Compound  Space group  System  Theory  Result
InGa₃PAs₃  No. 1  tin substitutional on gallium (next to 3 As and 1 P), 1 out of 12  MVS  theoretical maximum gap around the Fermi energy 1.448 eV; theoretical occupied-unoccupied gap 0.000 eV
CuPS₃  No. 136  silicon substitutional on phosphorus, 1 out of 8  PET-OMat-S (machine-learned potential)  energy of substitution -1.12 eV
Ti₃RhZn₂(110)  No. 99  t_film = 8.8 Å  PBEsol  work function 4.49 eV
SnZnSeTe  No. 8  neutral zinc vacancy, 36 atoms/cell  r2SCAN+SOC  theoretical maximum gap around the Fermi energy 0.567 eV; theoretical occupied-unoccupied gap 0.567 eV